Computed values

Compound	Theory	Result
palmierite-type potassium strontium sulfate	diffusion Monte Carlo on cohesion (with LDA's fixed nodes)	DMC cohesive energy 4.63 eV per atom
zeta-Fe2N-type tungsten hemicarbide	DFT (r2SCAN)	B0 353 GPa